Simulation summary

r2SCAN meta-GGA run on bare Cu2O(111), recoil ejection of Cu from the surface, kick along the outward normal to the Cu atom, which has 1 Cu-O bond to the surface and lies 1.23 Å below the highest atom, 1.24 nm² cell at 0 K finished: bond length d_Cu–O to the substrate before the impulse = 1.91 angstrom, q(Cu) of the kicked atom (Bader partitioning, before recoil) = 0.31 e, average Bader charge on the bonded O neighbours prior to recoil = -1.09 e